Calculated properties

Calculations on the band of the umbrella of CH3 bonded to O (mixed with the antisymmetric deformation of CH3 bonded to O; 3 modes per cell) at the reacting site after the step Si-H* + Si(nPr)(OMe)3 → Si-Si(nPr)(OMe)2* + MeOH on Si(100)-(2×1), with one H on each dimer atom (1.2 nm² cell) with PBEsol (remark: not checked against measurements; the product may have lower forms; rough, from few k-points) yield an in-plane infrared intensity I_x + I_y per cell of 49 km/mol.
With PBEsol, we obtain for the band of the wag of NH2 bonded to Si (3 modes per cell) on β-Si3N4(0001) with 6.0 NH2 and 6.0 NH per nm² (1.5 nm² cell) (remark: not checked against measurements; less sure, as it couples to atoms that were held) an IR intensity per cell with the field normal to the surface of 12 km/mol.
With r2SCAN+rVV10, we obtain for the band of the C-H stretch of CH3 bonded to N (the 3rd highest in wavenumber of 3 such; one mode per cell) at the reacting site after the step SiMe3(NMe2) → SiMe3* + NMe2* on bare (-111) surface of monoclinic HfO2 (slab model with a cell area of 1.3 nm²) (remark: not checked against measurements; the product may have lower forms) an IR intensity per cell with the field normal to the surface of 9.6 km/mol.
With PBEsol, we obtain for the band of the symmetric C-H stretch of CH3 bonded to Si (3 modes per cell) at the reacting site after the step O-H* + SiMe3(NMe2) → O-SiMe3* + HNMe2 on amorphous Al2O3 with 7.2 OH per nm² (1.1 nm² cell) (remark: not checked against measurements; one small patch, and a learned potential made the glass; the product may have lower forms) an IR intensity per cell with the field normal to the surface of 4.2 km/mol.
With r2SCAN+rVV10, we obtain for the band of the antisymmetric Si-O stretch of O bonded to two Si (one mode per cell) at the reacting site after the step O-H* + SiMe3Cl → O-SiMe2Cl* + CH4 on amorphous SiO2 with 4.1 OH per nm² (1.5 nm² cell) (remark: not checked against measurements; one small patch, and a learned potential made the glass; the product may have lower forms) an IR intensity per cell with the field normal to the surface of 220 km/mol.
With r2SCAN+rVV10, we obtain for the band of the In-F stretch of F bonded to two In (4 modes per cell) on fluorinated bixbyite In2O3(111), with 10.1 F per nm² (slab model with a cell area of 1.8 nm²) (remark: not checked against measurements; one of several forms of this termination; noisy force constants; less sure, as it couples to atoms that were held) an IR intensity per cell with the field normal to the surface of 80 km/mol.
Calculations on the band of the antisymmetric P-H stretch of PH2 bonded to Ge (one mode per cell) at the reacting site after the step PH3(g) → PH2* + H* (at two bonded surface atoms (bare Ge and bare Ge)) on otherwise H-covered Ge(110) (1.4 nm² cell) with rev-vdW-DF2 (remark: not checked against measurements; the product may have lower forms) yield an IR intensity per cell with the field normal to the surface of 0.2 km/mol.
With PBEsol, we obtain for the band of the in-plane vibration of H bonded to three Ru (the lower in wavenumber of 2 such; one mode per cell) at the reacting site before the step Et* + H* → C2H6 (earlier: C2H6 dissociates at a bond to H) on bare ruthenium (0001) substrate (slab model with a cell area of 1.0 nm²) (remark: not checked against measurements) an IR intensity per cell with the field normal to the surface of 0.0 km/mol.
With PBEsol, we obtain for the band of the Al-Cl stretch of Cl bonded to Al (one mode per cell) at the reacting site after the step HfCl4 → HfCl3* + Cl* on bare Al(111) (1.1 nm² cell) (remark: not checked against measurements; the product may have lower forms) an IR intensity per cell with the field normal to the surface of 11 km/mol.
Calculations on the band of the rock of CH3 bonded to N (the highest in wavenumber of 3 such; 3 modes per cell) at the reacting site after the step N-H* + Hf(NMe2)4 → N-Hf(NMe2)3* + HNMe2 on AlN(10-10), with one NH2 on each top Al and one H on each top N (0.9 nm² cell) with rev-vdW-DF2 (remark: not checked against measurements; the product may have lower forms) yield an IR intensity per cell with the field normal to the surface of 12 km/mol.